Computed values

antifluorite Li2Se(111), 6.9 Å film / DFT (PBEsol) / ionization potential: 4.65 eV
Zn2SSe (R3m), (11-20) surface, 4.0 Å film / HSE06@PBE / calculated band gap: 3.65 eV
TiMo3N4 (P63/mmc) / WC / calculated band gap: 0.00 eV
sudburyite (PdSb) (P63/mmc) / DFT (r2SCAN) / density of states within about 0.4 eV of the Fermi level: 0.429 states/eV per atom
HfSSe (C2/m), 2D slab, 2 layers / PBE+D3(BJ) / mean distance to the nearest neighbour: 2.581 Å / height between the outermost atoms: 9.264 Å / mean spacing of the layers: 6.001 Å
In3PAs2 (Pmm2), germanium atom occupying a phosphorus lattice site (Ge_P), 1 in 4 / DFT (PBEsol) / calculated gap between filled and empty levels: 0.000 eV
MgCdIn4O8 (F-43m), neutral missing oxygen atom (v_O) (next to 3 In and 1 Mg), 28-atom cell, from the pure elements / RPBE (remark: doubtful: it includes the strain energy of another functional's geometry) / defect formation energy: 3.93 eV
IrNiSi2, (010)-cut slab, about 12 Å thick (on the ordered crystal's own axes), with Co for the outermost Ir / r2SCAN+rVV10 / calculated band gap: 0.00 eV
SrHfRu2Si2 (P4mm), neutral ruthenium-on-hafnium antisite defect (Ru_Hf), 24-atom cell, from the pure elements / DFT (PBE) / defect formation energy: 2.14 eV
Al(111), 9.3 Å film / DFT (PBE) / work function: 4.03 eV [expt.: work function = 4.25 eV (single crystal, (111) face, clean surface)]
HgSb4 (P21/c), (001) surface, 9.5 Å film / HSE03 / calculated band gap: 0.00 eV
NbW(010) (Cmmm), 20.5 Å film / PBEsol+SOC / work function: 4.67 eV
tetragonal AgGaS2(110), 5.9 Å film / HSE06@PBE / electron affinity: 4.08 eV
ordered Mg0.8Zn0.2O (C2/m) / MACE-MPA-0+D3(BJ) (machine-learned potential) (remark: without LO-TO splitting) / top optical phonon: 563 cm⁻¹
ScAlO3(11-20) (R3c), 7.6 Å film / MACE-MPA-0 (machine-learned potential) / surface energy: 1.41 J/m²
HfZr2CN2 (P-3m1) / DFT (r2SCAN) / density of states within about 0.2 eV of the Fermi level: 0.270 states/eV per atom
wurtzite CdSe (P63mc), neutral Cd vacancy, 36-atom cell, Cd-rich / SevenNet-0+D3(BJ) (machine-learned potential) / defect formation energy: 2.37 eV
TaNb2VC3 (R3m), neutral missing niobium atom (Va_Nb) (3-fold site), 28-atom cell / DFT (PBE) / density of states within about 0.4 eV of the Fermi level: 0.485 states/eV per atom
NdLaTe6 (Amm2), 2D slab, 2 layers / PBE+D3(BJ) (remark: doubtful) / density of states within about 0.2 eV of the Fermi level: 0.430 states/eV per atom / spin polarisation near the Fermi level: 39.48 %
WMo2Si6(001) (C222), 6.6 Å film / DFT (PBE) / mean distance to the nearest neighbour: 2.536 Å / distance between the film's outermost nuclei: 4.502 Å / shortest distance between two atoms: 2.451 Å
Fe3Co (Cmmm) / DFT (PBEsol) / lattice constant a: 2.786 Å / lattice constant b: 3.960 Å / lattice constant c: 7.930 Å / density: 8.597 g/cm³ / mean distance to the nearest neighbour: 2.415 Å / shortest distance between two atoms: 2.413 Å
LaBi3Al4O12 (Im-3m) / DFT (r2SCAN) / volume: 10.7 Å³ per atom
TaSiAs(100) (P4/nmm), 3.5 Å film / DFT (LDA) (remark: doubtful: it includes the strain energy of another functional's geometry) / surface energy: 1.85 J/m²
ordered SnS0.5Se0.5(100) (Pmn21), 6.2 Å film / DFT (PBE) / electron affinity: 4.29 eV
InTaS2Se2 (Pm), sheet, 1 layer / PBE+D3(BJ) (remark: doubtful) / ionization potential: 5.58 eV
Sn4SiGe3O16 (Imm2) / r2SCAN+rVV10 / energy of formation: -1.98 eV per atom
NaMoSO(11-20) (R3m), 6.1 Å film / DFT (PBEsol) / mean distance to the nearest neighbour: 2.150 Å / distance between the film's outermost nuclei: 5.474 Å / shortest distance between two atoms: 1.963 Å
SnGeS2Se2 (Pm), 2D slab, 2 layers / PBE+D3(BJ) / mean distance to the nearest neighbour: 2.525 Å / height between the outermost atoms: 8.900 Å / mean spacing of the layers: 5.868 Å
Zn2NCl (Pna21), (010) surface, 10.9 Å film / DFT (PBEsol) / surface energy: 0.77 J/m²
InS (P63/mmc), 2D slab, 1 layer / PBE+D3(BJ) / mean distance to the nearest neighbour: 2.538 Å / height between the outermost atoms: 5.197 Å / lattice constant a: 3.876 Å
ordered Hf0.5Ti0.5O2 (I-4m2) / PBEsol+U (remark: doubtful) / hole mass (harmonic mean over directions): 2.582 m_e
Ga4In4As3PSb4 (P3m1) / DFT (LDA) (remark: doubtful: it includes the strain energy of another functional's geometry) / energy of formation: -0.14 eV per atom